DFT results

Within r2SCAN meta-GGA, KCuZn12 (Fm-3c) is found to have a mass per unit volume of 6.67 g/cm³, an E_hull (compound itself excluded from the hull) of -6 meV per atom, a cohesive energy of the solid of 1.71 eV atom⁻¹ and a DOS(EF) of 0.25 per eV per atom.

La9Ce3N13 (R3) was studied in r2SCAN meta-GGA, where its mass per unit volume equals 6.63 g/cm³, its E_hull (compound itself excluded from the hull) equals 42 meV per atom and its cohesive energy of the solid equals 5.89 eV atom⁻¹.

TaV2O6N (Pa-3) was studied in r2SCAN meta-GGA, where its mass per unit volume equals 3.91 g/cm³, its E_hull (compound itself excluded from the hull) equals 119 meV per atom and its cohesive energy of the solid equals 6.35 eV atom⁻¹.

Within r²SCAN+rVV10, MgBe2S3 (Cmc2_1) is found to have a mass per unit volume of 2.30 g/cm³, an E_hull (compound itself excluded from the hull) of 51 meV per atom and a cohesive energy of the solid of 4.48 eV atom⁻¹.